{"compound": "Cu6ZnAl2", "space_group": "C2/c", "method": "r²SCAN", "dNN(Cu–Cu) [Å]": 2.48, "nearest-neighbour bond length d(Cu–Zn) [Å]": 2.49, "nearest-neighbour bond length d(Cu–Al) [Å]": 2.51}
{"compound": "Hg2TeS", "space_group": "R3m", "method": "r2SCAN+rVV10", "nearest-neighbour bond length d(Hg–S) [Å]": 2.53, "nearest-neighbour bond length d(Hg–Te) [Å]": 2.78}
{"compound": "FeUO4 (iron uranate)", "space_group": "Pca21", "method": "r2SCAN+U", "nearest-neighbour bond length d(U–O) [Å]": 1.96, "nearest-neighbour bond length d(Fe–O) [Å]": 2.02}
{"compound": "intermetallic Hf8MnPt2", "space_group": "C2/m", "method": "r²SCAN", "nearest-neighbour bond length d(Hf–Mn) [Å]": 2.52, "nearest-neighbour bond length d(Hf–Pt) [Å]": 2.60}
{"compound": "Y2Ir3AuSi4 (yttrium iridium gold silicide)", "space_group": "P-4m2", "method": "r²SCAN", "nearest-neighbour bond length d(Ir–Si) [Å]": 2.33, "nearest-neighbour bond length d(Au–Si) [Å]": 2.50, "nearest-neighbour bond length d(Y–Ir) [Å]": 3.14}
{"compound": "TlCrGeCl6", "space_group": "P312", "method": "r2SCAN+U+rVV10", "nearest-neighbour bond length d(Cr–Cl) [Å]": 2.36, "nearest-neighbour bond length d(Ge–Cl) [Å]": 2.65, "nearest-neighbour bond length d(Tl–Cl) [Å]": 3.13}
{"compound": "Ba3La2YTe6 (barium lanthanum yttrium telluride)", "space_group": "C2/m", "method": "r2SCAN+rVV10", "nearest-neighbour bond length d(Y–Te) [Å]": 3.14, "nearest-neighbour bond length d(La–Te) [Å]": 3.25, "nearest-neighbour bond length d(Ba–Te) [Å]": 3.41}
{"compound": "intermetallic Ca4Pd3Ag2", "space_group": "C2/m", "method": "r²SCAN", "dNN(Pd–Pd) [Å]": 2.68, "nearest-neighbour bond length d(Pd–Ag) [Å]": 2.83, "nearest-neighbour bond length d(Ca–Pd) [Å]": 2.91}